When bis(ethylcyclopentadienyl)ruthenium adsorbed on a full inhibitor layer of benzotriazole (bound by benzotriazole + NH2* → C6H4N3* + NH3; 3.4 per nm²), less one molecule per cell, on non-crystalline Si₃N₄ with 4.3 surface NH₂ and 4.3 surface NH per square nanometer (1.16 nm² cell) is calculated with transition-state theory on ωB97M-V//r2SCAN+rVV10 (remark: not checked against measurements; one patch of a glass that a learned potential made; the slab has a lower form; with estimated vibrations), the activation energy of non-dissociative desorption at 250 °C (Arrhenius) is 1.23 eV, the log10(k_des/s⁻¹) for molecular desorption at 150 °C is 3.6, the log10(k_des/s⁻¹) for molecular desorption at 250 °C is 6.4 and the log10(k_des/s⁻¹) for molecular desorption at 350 °C is 8.3.
We ran transition-state theory on optB88-vdW//r2SCAN+rVV10 on HfCl4 adsorbed on a full inhibitor layer of hexanethiol (bound by HexSH → C6H13S* + ½ H2; 5.7 per nm²), less one molecule per cell, on bare Ru(0001) slab (1.57 nm² cell) (remark: not checked against measurements; with estimated vibrations) and found that its activation energy of non-dissociative desorption at 250 °C (Arrhenius) is 0.57 eV, its log10(k_des/s⁻¹) for molecular desorption at 150 °C is 9.7, its log10(k_des/s⁻¹) for molecular desorption at 250 °C is 11.0 and its log10(k_des/s⁻¹) for molecular desorption at 350 °C is 11.9.
We ran transition-state theory on r2SCAN+rVV10 on diethylzinc adsorbed on clean TiN (100) facet (1.16 nm² cell) (remark: not checked against measurements) and found that its activation energy of non-dissociative desorption at 250 °C (Arrhenius) is 1.19 eV, its log10 of the prefactor of molecular desorption in s⁻¹ at 250 °C is 17.3, its log10(k_des/s⁻¹) for molecular desorption at 150 °C is 3.1, its log10(k_des/s⁻¹) for molecular desorption at 250 °C is 5.9, its log10(k_des/s⁻¹) for molecular desorption at 350 °C is 7.7 and its log10(k_des/s⁻¹) for molecular desorption at 450 °C is 9.0.
When MoO2Cl2 adsorbed on a full inhibitor layer of HCOOH (bound by HCOOH → CHO2* + ½ H2; 7.2 per nm²), less one molecule per cell, on bare Mo(110) slab (1.54 nm² cell) is calculated with transition-state theory on optB88-vdW//r2SCAN+rVV10 (remark: not checked against measurements; with estimated vibrations), the activation energy of non-dissociative desorption at 400 °C (Arrhenius) is 1.81 eV, the log10(k_des/s⁻¹) for molecular desorption at 250 °C is 0.7, the log10(k_des/s⁻¹) for molecular desorption at 400 °C is 4.6 and the log10(k_des/s⁻¹) for molecular desorption at 550 °C is 7.1.
When tetrakis(dimethylamido)molybdenum adsorbed on methylated amorphous SiO₂ with 2.8 × 10¹⁴ Si-CH₃/cm² and 1.4 × 10¹⁴ OH/cm² (SiOCH model) (1.45 nm² cell) is calculated with transition-state theory on rev-vdW-DF2//r2SCAN+rVV10 (remark: not checked against measurements; one patch of a glass that a learned potential made; the slab may have a lower form), the activation energy of non-dissociative desorption at 250 °C (Arrhenius) is 0.76 eV, the log10(k_des/s⁻¹) for molecular desorption at 150 °C is 9.4, the log10(k_des/s⁻¹) for molecular desorption at 250 °C is 11.2, the log10(k_des/s⁻¹) for molecular desorption at 350 °C is 12.3 and the log10(k_des/s⁻¹) for molecular desorption at 450 °C is 13.1.
We ran transition-state theory on rev-vdW-DF2//r2SCAN+rVV10 on HfCl4 adsorbed on a full inhibitor layer of aniline (bound by aniline + OH* → C6H6N* + H2O; 4.5 per nm²), less one molecule per cell, on amorphous Al₂O₃ film surface with an areal OH density of 7.2/nm² (1.11 nm² cell) (remark: not checked against measurements; one patch of a glass that a learned potential made; the slab has a lower form; with estimated vibrations) and found that its activation energy of non-dissociative desorption at 250 °C (Arrhenius) is 1.02 eV, its log10(k_des/s⁻¹) for molecular desorption at 150 °C is 4.9, its log10(k_des/s⁻¹) for molecular desorption at 250 °C is 7.2 and its log10(k_des/s⁻¹) for molecular desorption at 350 °C is 8.8.
We ran transition-state theory on ωB97M-V//r2SCAN+rVV10 on tris(dimethylamino)(methyl)silane adsorbed on amorphous HfO₂ film surface with an areal OH density of 6.7/nm² (1.19 nm² cell) (remark: not checked against measurements; one patch of a glass that a learned potential made) and found that its activation energy of non-dissociative desorption at 250 °C (Arrhenius) is 1.13 eV, its log10(k_des/s⁻¹) for molecular desorption at 150 °C is 6.3, its log10(k_des/s⁻¹) for molecular desorption at 250 °C is 8.9, its log10(k_des/s⁻¹) for molecular desorption at 350 °C is 10.6 and its log10(k_des/s⁻¹) for molecular desorption at 450 °C is 11.8.
When MoOCl4 adsorbed on non-crystalline RuO₂ skin on Ru(0001) carrying 3.8 OH groups per nm² (native oxide of ruthenium, modelled) (1.57 nm² cell) is calculated with transition-state theory on rev-vdW-DF2//r2SCAN+rVV10 (remark: not checked against measurements; includes a rearrangement of the surface; its electronic state is in doubt; one patch of a glass that a learned potential made; with estimated vibrations), the activation energy of non-dissociative desorption at 250 °C (Arrhenius) is 1.93 eV, the log10(k_des/s⁻¹) for molecular desorption at 150 °C is -4.6, the log10(k_des/s⁻¹) for molecular desorption at 250 °C is -0.2, the log10(k_des/s⁻¹) for molecular desorption at 350 °C is 2.8 and the log10(k_des/s⁻¹) for molecular desorption at 450 °C is 4.9.